{"compound": "Al4CO4", "space_group": "Cmc21", "system": "Cl substituting for C, 1 in 4", "method": "DFT-HSE06", "a [Å]": 5.676, "cell parameter along the b axis [Å]": 8.676, "unit cell dimension c [Å]": 9.325, "average distance from the impurity site to the 4 nearest atoms [Å]": 2.498, "relative change in volume per atom [%]": 2.814}
{"compound": "Al2Ca3Si2", "space_group": "C2/m, No. 12", "system": "indium atom occupying an aluminum lattice site (InAl), 1 out of 10", "method": "DFT-r2SCAN", "a [Å]": 6.122, "cell parameter along the b axis [Å]": 18.54, "unit cell dimension c [Å]": 4.095, "average distance from the impurity site to the 3 nearest atoms [Å]": 2.605, "relative change in volume per atom [%]": 0.836}
{"compound": "double perovskite strontium aluminum niobate", "system": "indium atom occupying a niobium lattice site (InNb), 1 out of 4", "method": "DFT-r2SCAN", "a [Å]": 7.839, "average distance from the impurity site to the 6 nearest atoms [Å]": 2.101, "relative change in volume per atom [%]": 1.984}
{"compound": "Cd2Cs2OSe2", "space_group": "C2/m, No. 12", "method": "DFT-r2SCAN", "a [Å]": 13.43, "cell parameter along the b axis [Å]": 4.380, "unit cell dimension c [Å]": 8.281}
{"compound": "CdI2-type silicon disulfide", "space_group": "P-3m1, No. 164", "system": "gold atom occupying a silicon lattice site (AuSi), 1 out of 9", "method": "r²SCAN+D3(BJ)", "a [Å]": 3.302, "unit cell dimension c [Å]": 5.787, "average distance from the impurity site to the 6 nearest atoms [Å]": 2.434, "relative change in volume per atom [%]": 1.050}
{"compound": "Ni3BaGe2", "space_group": "P63/mmc, No. 194", "system": "indium atom occupying a germanium lattice site (InGe), 1 out of 12", "method": "DFT-r2SCAN", "a [Å]": 4.045, "unit cell dimension c [Å]": 15.25, "average distance from the impurity site to the 4 nearest atoms [Å]": 2.563, "relative change in volume per atom [%]": 1.548}
{"compound": "Al4CuMo", "space_group": "P4/mmm, No. 123", "method": "DFT-r2SCAN", "a [Å]": 3.953, "unit cell dimension c [Å]": 6.535, "mass density [g/cm³]": 4.349, "average nearest-neighbor distance ⟨dNN⟩ [Å]": 2.514, "minimum nearest-neighbour distance [Å]": 2.488}
{"compound": "WTaN", "space_group": "P4/nmm, No. 129", "method": "DFT-r2SCAN", "a [Å]": 3.080, "unit cell dimension c [Å]": 7.856}